Calculated properties

Q: What does HSE06 hybrid DFT give for C<sub>8</sub>H<sub>4</sub>Cu<sub>3</sub>N<sub>7</sub> (C2/c)?
A: The calculated smallest direct band-gap energy E<sub>g</sub>,dir is 3.10 eV and the calculated SOC-corrected band gap is 3.06 eV.

Q: What does r2SCAN+U+rVV10 give for BaMnCl<sub>4</sub> (I4<sub>1</sub>/amd)?
A: The calculated smallest direct band-gap energy E<sub>g</sub>,dir is 5.00 eV.